We ran r²SCAN on an O atom (neighbours In at 2.02 Å (which has 4 O), In at 2.10 Å (6 O), In at 2.24 Å (4 O); 3.09 Å from the defect) at an O vacancy holding one H (charge 0; as H on metal; the missing O was bonded to 1 In, 1 Ga and 1 Zn; nearest metals Ga at 1.6 Å, In at 1.8 Å, Ga at 2.6 Å, Ga at 3.5 Å and Ga at 3.6 Å) in amorphous InGaZnO4 (remark: not checked against measurements; a learned potential made the glass; the structure isn't a minimum in HSE06; this form is never the stable one in HSE06) and found that its Fermi contact coupling A_iso of ¹⁷O is -62.9 MHz, its smallest-magnitude ¹⁷O A-tensor principal component is -52.1 MHz, its ¹⁷O HFC tensor principal value of intermediate magnitude is -52.4 MHz and its ¹⁷O hyperfine tensor eigenvalue of greatest magnitude is -84.3 MHz.